With HSE, we obtain for V_O + H near the interface of a-Al2O3 on a-In3GaZn2O8 (a-Al2O3 side of interface 1, d = 1.3 Å) (remark: one site in one model; one charge is only metastable; the passivant doesn't stay bonded at the defect; includes a wider rearrangement of the stack; its depth differs with its charge; this method missed its lab check) a +3/+1 CTL referenced to the VBM of amorphous In3GaZn2O8 of 2.98 eV. Calculations on interstitial O near the a-HfO2/a-In3GaZn2O8 interface (distance to interface 1 = 2.8 Å, in a-HfO2, local coordination 3 Hf + 1 O at q = +2, 3 Hf at q = -2) with TASK (remark: one site in one model; a metastable level in HSE06; the glass itself may hold the carrier; includes a wider rearrangement of the stack; the defect moves or rebonds away from this site; the same calculation in HSE06 missed its lab check) yield a -1/-2 CTL referenced to the VBM of amorphous In3GaZn2O8 of 0.06 eV.